Computed values

sX-LDA gives ZnCdSn2Sb4 (I-4, #82) a calculated bandgap of 0.2 eV. r2SCAN gives Pd3TeSe3 (Cm, #8) a mean separation ⟨d⟩ between tellurium and its 4 closest neighbors of 2.723 Å and a mean separation ⟨d⟩ between selenium and its 4 closest neighbors of 2.601 Å. r2SCAN predicts that Te substituting for Bi in Ca4NBiSe (Cmcm) (1 in 4) has a length of lattice vector a of 6.717 Å, a lattice parameter b of 15.56 Å, a c of 6.738 Å, an average nearest-neighbor distance at the 9-coordinate dopant site of 3.337 Å and a relative variation of the volume per atom of -0.236 %. rVV10 gives Ti on the Nb site (site 2 of 2) in MnNb2S4Se2 (P3m1, #156) (site fraction 1/8) (remark: not the ground state; doubtful: the cells may differ in a second way, such as a distortion that only some of them made, so their differences needn't come from the stated change) a length of lattice vector a of 3.377 Å and a relative variation of the volume per atom of -0.770 %.